Computed values

Q: What does r2SCAN+SOC give for V3Ta2WC6 in P4mm, #99?
A: The volume is 10.0 Å³ per atom.

Q: What does HSE06 hybrid DFT give for Ag4AuSn in C2 (-3.6% uniaxial strain along [001])?
A: The calculated band gap is 0.00 eV.